DFT results

crystal & system & theory & electron affinity [eV] \\
\hline
high-temperature monoclinic BiPO$_4$ & (101) slab, outermost layer O, subsurface O and BiP, from the bulk band edges & r2SCAN & 3.1 \\